Calculated properties

According to r²SCAN+rVV10, MoOF4 adsorbed on a full inhibitor layer of acetylacetone (enol) (bound by Hacac → C5H7O2* + ½ H2; 3.3 per nm²), less one molecule per cell, on clean Mo(110) (supercell area of 1.54 nm²) has a shortest distance from the molecule's Mo to the surface's Mo of 2.67 Å.